hydroxylated α-cristobalite SiO2(101) (single silanols, 4.9 OH/nm²), reacted Ta(NtBu)(NMe2)3 (turned into C10H29N4Ta (with H2 from the slab, on O)), adsorption density 0.61 nm⁻² by r²SCAN on r²SCAN+rVV10 geometries (remark: other products may be lower) -> vacuum-level shift upon adsorption (vs. the adsorbate-free surface) -1.14 eV